Calculated properties

compound, symmetry, theory, DOS within ~0.2 eV of E_F [states/eV per atom]
AlAs3In3N, R3m, LDA, 0.098